[r²SCAN] cubic Zr6InAl (space group Pm-3, cubic), Hf dopant on a Zr site (HfZr), site fraction 1/24: density of states within about 0.4 eV of the Fermi energy = 1.064 states/eV per atom
[r²SCAN] triclinic TaRu5Al4 (space group P-1, triclinic), neutral vacancy on the Al sublattice (VAl) (site 1 of 2), supercell size: 30 atoms: density of states within about 0.4 eV of the Fermi energy = 0.713 states/eV per atom
[r²SCAN] Heusler HfCu2Al: density of states within about 0.4 eV of the Fermi energy = 0.282 states/eV per atom
[HSE] TiMo3Se2Te6 (space group P3m1), neutral Se vacancy (next to 3 Ti), 36-atom cell (remark: doubtful: a reported test of magnetic order or of stability may not show what is said of it): density of states within about 0.4 eV of the Fermi energy = 0.104 states/eV per atom
[BEEF-vdW] rhombohedral Rh4SiP (space group R-3m, rhombohedral): density of states within about 0.4 eV of the Fermi energy = 0.577 states/eV per atom
[GGA-PBEsol] tetragonal Rh2CoAl4 (space group P4/mmm, tetragonal), neutral antisite Al on the Co sublattice (AlCo), supercell size: 28 atoms: density of states within about 0.4 eV of the Fermi energy = 0.405 states/eV per atom, DOS spin polarization near EF = 5.34 %, net magnetic moment of the simulation cell (spin only) = 0.947 Bohr magnetons, max. atomic spin moment ms = 0.452 Bohr magnetons
[HSE] orthorhombic TaNb2Mo3 (space group Cmm2, orthorhombic), Zr dopant on a Ta site (ZrTa), site fraction 1/4: density of states within about 0.4 eV of the Fermi energy = 0.657 states/eV per atom
[MGGAC] tetragonal HfTi3Cr3N7 (space group I4mm, tetragonal) (remark: not the ground state): density of states within about 0.4 eV of the Fermi energy = 0.309 states/eV per atom, DOS spin polarization near EF = -4.85 %, max. atomic spin moment ms = 2.732 Bohr magnetons
[HSE] tetragonal Ba3Rh2O7 (space group I4/mmm, tetragonal): density of states within about 0.4 eV of the Fermi energy = 0.144 states/eV per atom, DOS spin polarization near EF = -84.39 %, max. atomic spin moment ms = 0.548 Bohr magnetons
[HSE] tetragonal La2Ir4NiGe3 (space group P-4m2, tetragonal), In dopant on an Ir site (InIr) (site 1 of 3), site fraction 1/12: density of states within about 0.4 eV of the Fermi energy = 0.466 states/eV per atom
[GGA-PBEsol] orthorhombic Zr3NiO (space group Cmcm, orthorhombic), Ge dopant on a Ni site (GeNi), site fraction 1/6: density of states within about 0.4 eV of the Fermi energy = 0.713 states/eV per atom
[N12] Cu (space group Fm-3m), Cd substituting for Cu, 1 in 27 (remark: doubtful): density of states within about 0.4 eV of the Fermi energy = 0.249 states/eV per atom
[r2SCAN+SOC] tetragonal SrIr2Si2 (space group I4/mmm, tetragonal): density of states within about 0.4 eV of the Fermi energy = 0.265 states/eV per atom
[MS-PBEl] rhombohedral MgSn2 (space group R32, rhombohedral), neutral vacancy on the Sn sublattice (VSn) (next to 6 Mg and 6 Sn), supercell size: 24 atoms (remark: doubtful): density of states within about 0.4 eV of the Fermi energy = 0.480 states/eV per atom
[GGA-PBEsol] ThFe2Ge2 (space group I4/mmm), In substituting for Ge, 1 in 10: density of states within about 0.4 eV of the Fermi energy = 0.846 states/eV per atom
[GGA-PBEsol] rhombohedral V2Mo2Al3 (space group R-3m, rhombohedral), Ta dopant on a Mo site (Ta_Mo), site fraction 1/8: density of states within about 0.4 eV of the Fermi energy = 0.624 states/eV per atom
[GGA-PBEsol] orthorhombic LaNi4Si (space group Cmmm, orthorhombic), Zr dopant on a La site (ZrLa), site fraction 1/6: density of states within about 0.4 eV of the Fermi energy = 0.635 states/eV per atom
[GGA-PBEsol] orthorhombic PtCo3Si2 (space group Pmc21, orthorhombic): density of states within about 0.4 eV of the Fermi energy = 0.804 states/eV per atom, DOS spin polarization near EF = -17.67 %, max. atomic spin moment ms = 0.613 Bohr magnetons
[TM] tetragonal LaY2InO (space group P4/mmm, tetragonal): density of states within about 0.4 eV of the Fermi energy = 0.677 states/eV per atom
[HSE] rhombohedral TaBi6O12 (space group R-3, rhombohedral), neutral interstitial He (He_i), supercell size: 38 atoms (remark: doubtful: the cells may differ in a second way, such as a distortion that only some of them made, so their differences needn't come from the stated change): density of states within about 0.4 eV of the Fermi energy = 0.001 states/eV per atom
[HSE] hexagonal Ni6InSn (space group P-6m2, hexagonal), Au dopant on a Ni site (AuNi) (site 2 of 2), site fraction 1/18: density of states within about 0.4 eV of the Fermi energy = 0.441 states/eV per atom
[BLYP] rhombohedral KReBr6 (space group R-3, rhombohedral): density of states within about 0.4 eV of the Fermi energy = 0.497 states/eV per atom, DOS spin polarization near EF = 80.45 %, max. atomic spin moment ms = 1.513 Bohr magnetons
[HSE] monoclinic Ta4Pt4Si3Ge (space group Pm, monoclinic): density of states within about 0.4 eV of the Fermi energy = 0.359 states/eV per atom, alloy formation enthalpy from the Pnma parent compounds TaPtSi and TaPtGe = -5.406 meV atom⁻¹
[HSE] tetragonal Sc4AgCu (space group P4/mmm, tetragonal), Cd dopant on a Cu site (CdCu), site fraction 1/4: density of states within about 0.4 eV of the Fermi energy = 0.725 states/eV per atom, DOS spin polarization near EF = 4.73 %, max. atomic spin moment ms = 0.528 Bohr magnetons